| Compound | Case | Functional | Remark | Result |
|---|---|---|---|---|
| reaction Cu(CH3CH(CH2)CH3)* → Cu(CH3C(CH2)CH3)* + H* on Al/Cu-terminated η2-CuAl(001) (axes b < c < a) | - | rev-vdW-DF2 | this method missed its lab check; the barrier may be too low, as DFT didn't follow the whole path | E$_{TS}$ − E$_{IS}$, with the adsorbed reactant as initial state 0.81 eV |
| MoO$_2$I$_2$* dissociation to MoO$_2$I* + I* on Zn/Mo(110) with 14.3 Zn atoms/nm² | simulation cell of 1.12 nm² in the surface plane | optB88-vdW//rev-vdW-DF2 | the same calculation in rev-vdW-DF2 missed its lab check on clean surfaces' barriers; an adsorbed state may be short-lived; it may split as it lands | E$_{TS}$ − E$_{IS}$, with the adsorbed reactant as initial state 0.02 eV |
| the reaction Al(N(CH3)2)3Cl* → Al(N(CH3)2)2Cl* + N(CH3)2* on Al-terminated NiAl(100) | - | rev-vdW-DF2 | this method missed its lab check | E$_{TS}$ − E$_{IS}$, with the adsorbed reactant as initial state 0.69 eV |
| the reaction Co(CH2CHCH2)(CO)3* → Co(CH2CHCH2)(CO)2* + CO* on Si-terminated CoSi2(111) precovered with 16.1 Si per nm² | 1.49 nm² cell | optB88-vdW//rev-vdW-DF2 | the same calculation in rev-vdW-DF2 missed its lab check on clean surfaces' barriers; the barrier may be too high, as the path starts above the reactants' lowest state; only an estimate, as no saddle converged | E$_{TS}$ − E$_{IS}$, with the adsorbed reactant as initial state 0.84 eV; E$_{TS}$ relative to the gas-phase reactant -0.21 eV |
| reaction CoCp(CO)2* → Co(CO)2* + (Cp)* on Co(0001) | - | rev-vdW-DF2 | this method missed its lab check; the path may rise further; only an estimate, as no saddle converged | E$_{TS}$ − E$_{IS}$, with the adsorbed reactant as initial state 1.23 eV; E$_{TS}$ relative to the gas-phase reactant -1.35 eV |
| dissociation of adsorbed RhCl(CO)$_2$ into adsorbed Rh(CO)$_2$ and Cl on Rh(100) | - | rev-vdW-DF2 | this method missed its lab check; it probably has a faster way to split | E$_{TS}$ − E$_{IS}$, with the adsorbed reactant as initial state 0.09 eV; E$_{TS}$ relative to the gas-phase reactant -3.93 eV |
| the reaction Sc(MeCp)3* → Sc(cyclo[C(CH2)CHCHCHCH])(MeCp)2* + H* on Al/Sc-terminated Al3Sc(111) precovered with 3.4 C2H5 per nm² | 2.03 nm² cell | RPBE//rev-vdW-DF2 | the surface itself rearranges; the layer rearranges into a higher form than its reference, and a lower one may exist; the reactant is unbound in this method, so this means little | E$_{TS}$ − E$_{IS}$, with the adsorbed reactant as initial state 1.39 eV |
| the reaction CHCHCCHCO* → CHCHCCHC* + O* on Ir(100) | - | rev-vdW-DF2 | this method missed its lab check | E$_{TS}$ − E$_{IS}$, with the adsorbed reactant as initial state 1.09 eV |
| SiH$_2$Cl$_2$* → SiHCl$_2$* + H* on Ni-precovered, Si-terminated NiSi$_2$(111) (15.6 Ni/nm²) | simulation cell of 1.15 nm² in the surface plane | optB88-vdW//rev-vdW-DF2 | the same calculation in rev-vdW-DF2 missed its lab check on clean surfaces' barriers; an adsorbed state may be short-lived; it may split as it lands; the top lies below the separated reactants or products | E$_{TS}$ − E$_{IS}$, with the adsorbed reactant as initial state 0.07 eV |
| HCOOH* dissociation to CHOH* + O* on CH$_2$CHCHCH$_2$/Ru(0001) with 2.0 CH$_2$CHCHCH$_2$ species/nm² | simulation cell of 1.02 nm² in the surface plane | rev-vdW-DF2 | this method missed its lab check on clean surfaces' barriers | E$_{TS}$ − E$_{IS}$, with the adsorbed reactant as initial state 0.77 eV; transition-state energy relative to that on the clean surface, both referenced to the gas phase 0.19 eV |
| the reaction H2* → 2 H* on Si-terminated tetragonal WSi2(112) precovered with 9.6 N per nm² | 1.24 nm² cell | optB88-vdW//rev-vdW-DF2 | the same calculation in rev-vdW-DF2 missed its lab check on clean surfaces' barriers; the surface itself rearranges; the layer rearranges into a lower form than its reference; the layer has a lower arrangement that the search missed; counts from the reactant's rearranged layer; the top may be too high, as its layer is in a higher form than the reactant's; may include a further rebuilding of the surface | E$_{TS}$ − E$_{IS}$, with the adsorbed reactant as initial state 1.44 eV |
| the reaction Al(N(CH3)2)(dmap)* → Al(dmap)* + N(CH3)2* on Al-terminated Ni2Al3(10-11) | dmap: 1-dimethylamino-2-propoxide | r2SCAN+rVV10//rev-vdW-DF2 | the same calculation in rev-vdW-DF2 missed its lab check | E$_{TS}$ − E$_{IS}$, with the adsorbed reactant as initial state 1.22 eV |
| reaction Hf(NH2)CpCl* → Hf(NH2)Cl* + (Cp)* on Hf/N-terminated HfN(100) | - | optB88-vdW//rev-vdW-DF2 | the same calculation in rev-vdW-DF2 missed its lab check; a much lower path may exist | E$_{TS}$ − E$_{IS}$, with the adsorbed reactant as initial state 1.24 eV |
| reaction SiHCl3* → SiCl3* + H* on Si-terminated MnP-type RhSi(011) (axes b < a < c) precovered with 3.8 PF3 per nm² | simulation cell of 1.58 nm² in the surface plane | r2SCAN+rVV10//rev-vdW-DF2 | the same calculation in rev-vdW-DF2 missed its lab check on clean surfaces' barriers | E$_{TS}$ − E$_{IS}$, with the adsorbed reactant as initial state 0.22 eV; E$_{TS}$ relative to the gas-phase reactant -0.25 eV |
| the reaction RhCl(CO)2* → RhCl(CO)* + CO* on Al/Rh-terminated RhAl(110) precovered with 3.0 CH3CH(CH2)CH3 per nm² | 1.01 nm² cell | RPBE//rev-vdW-DF2 | - | E$_{TS}$ − E$_{IS}$, with the adsorbed reactant as initial state 0.30 eV; E$_{TS}$ relative to the gas-phase reactant -0.54 eV; transition-state energy relative to that on the clean surface, both referenced to the gas phase 1.14 eV |
| the reaction SiI2CH3* → CH3* + SiI2* on Si/Ti-terminated Ti5Si3(0001) | - | r2SCAN+rVV10//rev-vdW-DF2 | the same calculation in rev-vdW-DF2 missed its lab check; run without spin, with rev-vdW-DF2's change with spin added; the program warned about an electronic state | E$_{TS}$ − E$_{IS}$, with the adsorbed reactant as initial state 1.74 eV |
| decomposition of chemisorbed or physisorbed CHCHC(CC)CC to surface-bound CCHC(CC)CC and H on Al/Ru-terminated RuAl(110) | - | r2SCAN+rVV10//rev-vdW-DF2 | the same calculation in rev-vdW-DF2 missed its lab check; the slab's lower magnetic state isn't used | E$_{TS}$ − E$_{IS}$, with the adsorbed reactant as initial state 0.44 eV |
| reaction Zr(CH3O)* → Zr* + CH3O* on Si-terminated ZrSi2(021) (axes c < a < b) | - | RPBE//rev-vdW-DF2 | a much lower path may exist | E$_{TS}$ − E$_{IS}$, with the adsorbed reactant as initial state 1.94 eV |
| the reaction SiHCl3* → SiCl3* + H* on Co/Si-terminated CoSi(100) precovered with 3.4 CO per nm² | 1.17 nm² cell | r2SCAN+rVV10//rev-vdW-DF2 | the same calculation in rev-vdW-DF2 missed its lab check on clean surfaces' barriers; an adsorbed state may be short-lived; an earlier saddle may be higher; the slab's lower magnetic state isn't used | E$_{TS}$ − E$_{IS}$, with the adsorbed reactant as initial state 0.52 eV |
| dissociation of adsorbed HCOO into adsorbed HCO and O on Pt(111) | - | rev-vdW-DF2 | this method missed its lab check | E$_{TS}$ − E$_{IS}$, with the adsorbed reactant as initial state 1.56 eV |
| reaction Si2Cl6* → SiCl2SiCl3* + Cl* on Si-terminated IrSi(011) (axes b < a < c) precovered with 7.6 Cl per nm² | simulation cell of 1.57 nm² in the surface plane | RPBE//rev-vdW-DF2 | the layer rearranges into a higher form than its reference, and a lower one may exist; the reactant is unbound in this method, so this means little | E$_{TS}$ − E$_{IS}$, with the adsorbed reactant as initial state 4.56 eV |
| bromine transfer from adsorbed MoBr$_3$ to the Si-terminated (10$\bar{1}$1) surface of hexagonal MoSi$_2$ to form adsorbed MoBr$_2$ | - | r2SCAN+rVV10//rev-vdW-DF2 | the same calculation in rev-vdW-DF2 missed its lab check; the surface itself rearranges | E$_{TS}$ − E$_{IS}$, with the adsorbed reactant as initial state 0.39 eV |
| surface reaction RuF5* → RuF4* + F* on the (110) face of CsCl-type RuSi with mixed Ru–Si termination and 16.5 preadsorbed Ru per nm² | lateral cell area: 0.97 nm² | optB88-vdW//rev-vdW-DF2 | the same calculation in rev-vdW-DF2 missed its lab check on clean surfaces' barriers; the program warned about an electronic state; it may split as it lands | E$_{TS}$ − E$_{IS}$, with the adsorbed reactant as initial state 0.39 eV |
| reaction Ni(CH2CHCH2)(Cp)* → Ni(Cp)* + CH2CHCH2* on Ni-terminated δ-Ni2Si(100) (axes b < a < c) precovered with 13.4 Si per nm² | simulation cell of 1.05 nm² in the surface plane | rev-vdW-DF2 | this method missed its lab check on clean surfaces' barriers; the surface itself rearranges | E$_{TS}$ − E$_{IS}$, with the adsorbed reactant as initial state 0.11 eV; E$_{TS}$ relative to the gas-phase reactant -2.16 eV |
| reaction Ni(tmeda)Cl2* → NiCl2* + tmeda* on Ni(111) | tmeda: tetramethylethylenediamine | rev-vdW-DF2 | this method missed its lab check; the barrier may be far too high, as the path may not begin at the reactant's lowest pose; it probably has a faster way to split; only an estimate, as no saddle converged | E$_{TS}$ − E$_{IS}$, with the adsorbed reactant as initial state 0.27 eV; E$_{TS}$ relative to the gas-phase reactant -1.94 eV |
| the reaction Hf(N(CH3)2)3(Cp)* → Hf(N(CH3)2)3* + (Cp)* on Si-terminated HfSi(210) (axes b < c < a) | - | r2SCAN+rVV10//rev-vdW-DF2 | the same calculation in rev-vdW-DF2 missed its lab check; DFT didn't follow the whole path | E$_{TS}$ − E$_{IS}$, with the adsorbed reactant as initial state 0.48 eV; E$_{TS}$ relative to the gas-phase reactant -1.32 eV |
| the reaction Ti(CH3)Cl3* → TiCl3* + CH3* on Al-terminated Al3Ti(110) | - | optB88-vdW//rev-vdW-DF2 | the same calculation in rev-vdW-DF2 missed its lab check; the program warned about an electronic state | E$_{TS}$ − E$_{IS}$, with the adsorbed reactant as initial state 0.64 eV; E$_{TS}$ relative to the gas-phase reactant -1.61 eV |
| reaction Cu(acac)2* → Cu(acac)* + acac* on Al-terminated θ-CuAl2(001) | acac: acetylacetonate | optB88-vdW//rev-vdW-DF2 | the same calculation in rev-vdW-DF2 missed its lab check; the surface itself rearranges; the saddle has no imaginary mode on a rigid slab; it probably has a faster way to split; an earlier saddle may be higher | E$_{TS}$ − E$_{IS}$, with the adsorbed reactant as initial state 0.45 eV |
| SiH$_2$I$_2$* dissociation to SiH$_2$I* and I* on N(CH$_3$)$_2$-precovered (3.7 nm⁻²), Si-terminated C54-TiSi$_2$(111) | simulation cell of 1.36 nm² in the surface plane | optB88-vdW//rev-vdW-DF2 | the same calculation in rev-vdW-DF2 missed its lab check on clean surfaces' barriers; it may split as it lands; the layer rearranges into a higher form than its reference, and a lower one may exist | E$_{TS}$ − E$_{IS}$, with the adsorbed reactant as initial state 0.66 eV |
| reaction H2* → 2 H* on Ni/Si-terminated NiSi(111) precovered with 1.9 (EtCp) per nm² | simulation cell of 1.54 nm² in the surface plane | r2SCAN+rVV10//rev-vdW-DF2 | the same calculation in rev-vdW-DF2 missed its lab check on clean surfaces' barriers | E$_{TS}$ − E$_{IS}$, with the adsorbed reactant as initial state 0.20 eV; reverse barrier referenced to the products adsorbed separately 1.58 eV |
| SiH$_3$SiHSiH$_3$–H bond-breaking step Si$_3$H$_8$* → SiH$_3$SiHSiH$_3$* + H* on Si-terminated TaSi$_2$(10$\bar{1}$2) with 7.9 CH$_3$O nm⁻² preadsorbed | simulation cell of 1.53 nm² in the surface plane | rev-vdW-DF2 | this method missed its lab check on clean surfaces' barriers; the surface itself rearranges; the layer rearranges into a lower form than its reference; an adsorbed state may be short-lived; it may split as it lands; the layer has a lower arrangement that the search missed; counts from the reactant's rearranged layer; the top may be too high, as its layer is in a higher form than the reactant's; the search may have missed a lower arrangement of the layer; may include a further rebuilding of the surface; getting through the layer probably has a higher barrier; only an estimate, as no saddle converged; further bonds break past the saddle | E$_{TS}$ − E$_{IS}$, with the adsorbed reactant as initial state 1.52 eV |
| the reaction cyclo[C(CH3)(SiH)CHCHCHCH]* → cyclo[C(CH3)(Si)CHCHCHCH]* + H* on Sc/Si-terminated ScSi(010) (axes c < a < b) | - | optB88-vdW//rev-vdW-DF2 | the same calculation in rev-vdW-DF2 missed its lab check | E$_{TS}$ − E$_{IS}$, with the adsorbed reactant as initial state 0.46 eV |